cubic Cs2ThCl6 (Fm-3m, no. 225), (111) surface plane, 12.3 Å thick layer by r2SCAN => electron affinity 2.05 eV
Ag3Sb (P63/mmc) by HSE06 => density of states within about 0.4 eV of the Fermi level 0.227 states/eV per atom
tetragonal TiGaAl (I41/amd, no. 141), (001) surface plane, 12.0 Å thick layer by PBEsol => work function 4.25 eV
orthorhombic Co3Ga2Ge (Cmmm, no. 65), arsenic-for-germanium substitution (AsGe), sublattice concentration 1/4 by PBEsol => lattice constant a 4.036 Å, lattice constant b 12.14 Å, lattice constant c 2.855 Å, mean distance from the doped site to its 8 nearest neighbours 2.416 Å, change in volume per atom 0.569 %
2H-WTe2 (P63/mmc), Ce substituting for W, 1 in 8 by LDA (remark: doubtful: it includes the strain energy of another functional's geometry) => substitution energy -0.33 eV
r-boron nitride, silicon-for-nitrogen substitution (SiN), sublattice concentration 1/32 by SCAN+rVV10 => net spin moment of the cell 1 μB, largest spin moment on one atom 0.262 μB
cubic FeCo2Ga (Fm-3m, no. 225), germanium-for-iron substitution (GeFe), sublattice concentration 1/8 by r2SCAN => substitution energy 0.80 eV
hexagonal K2HfH6 (P-62m, no. 189) by PBEsol => bulk modulus 40 GPa
monoclinic HgZn2Se3 (Cc, no. 9), (010) surface plane, 12.3 Å thick layer by HSE06 => surface energy 0.25 J/m2
gamma2-Mn5Al8 by HSE06 => density of states within about 0.4 eV of the Fermi level 0.366 states/eV per atom, spin polarisation near the Fermi level -23.58 %, largest spin moment on one atom 3.659 μB
cubic Rh2CuGe (Fm-3m, no. 225) by LDA => density of states within about 0.4 eV of the Fermi level 0.439 states/eV per atom
orthorhombic NiTeO4 (Imma, no. 74), neutral vacant nickel site (VNi), 24-atom supercell, referenced to the pure elements by PBEsol (remark: not the ground state) => defect formation energy 1.11 eV
orthorhombic K2PdS2 (Cmc21, no. 36), (010) surface plane, 11.5 Å thick layer by TASK => electron affinity 2.05 eV
orthorhombic ordered Si0.5Ge0.5 (Fmmm, no. 69), (010) surface plane, H-terminated 14.3 Å slab by BEEF-vdW => electron affinity 4.05 eV
monoclinic CaMgAg3AuIn2 (Cm, no. 8) by PBEsol => density of states within about 0.4 eV of the Fermi level 0.328 states/eV per atom, energy of mixing from CaMgAu4In2 and CaMgAg4In2 in the R-3m structure -0.209 meV/atom
orthorhombic Ba2Y2TeSe3H2 (Fmmm, no. 69) by PET-OMAD-S (machine-learned potential) => bulk modulus 45 GPa
Nb7Rh (R-3m) by r2SCAN+SOC => density of states within about 0.4 eV of the Fermi level 0.859 states/eV per atom
YO (R-3m), neutral Y vacancy (6-fold site), 28-atom cell, Y-rich by HSE06 (remark: doubtful: it includes the strain energy of another functional's geometry) => defect formation energy 5.34 eV
In4Se3S, sheet by HSE06 (remark: doubtful) => electron affinity 4.23 eV
HfSHBr, Ta substituting for Hf in a sheet, 1 in 9 by LDA (remark: doubtful) => work function 4.94 eV
orthorhombic GaAl2In3P3Sb3 (Pmm2, no. 25) by r2SCAN => bulk modulus 61 GPa
orthorhombic CaNiSi2 (Cmcm, no. 63) by HSE06 => density of states within about 0.2 eV of the Fermi level 0.311 states/eV per atom
monoclinic HfZrVS6 (Cm, no. 8), free-standing 2D crystal, layer count 1 by rVV10 => density of states within about 0.2 eV of the Fermi level 0.468 states/eV per atom, spin polarisation near the Fermi level 99.34 %, largest spin moment on one atom 1.013 μB
rhombohedral ZrTi2Ni9 (R-3m, no. 166) by PBEsol => volume 11.7 Å³/atom